Formula, Case, Functional, Remark, Result
"hydroxylated β-Ga2O3(010), with 5.8 terminal OH and 5.8 bridging OH per nm²", "reaction O-H* + Ga(NMe2)3 → O-Ga(NMe2)2* + HNMe2 (first ligand exchange), 1.37 nm² cell", r2SCAN+rVV10, a surface atom is also pulled from its site; other bonds change too, interatomic distance of the newly created Ga-O bond in the reaction product 1.95 angstrom
α-cristobalite SiO2(101) surface with 4.9 single silanol groups/nm², "reaction O-H* + GaCl3 → O-GaCl2* + HCl (first ligand exchange), 1.63 nm² cell", r2SCAN+rVV10, -, Ga–O interatomic distance for the new bond in the product structure 1.79 angstrom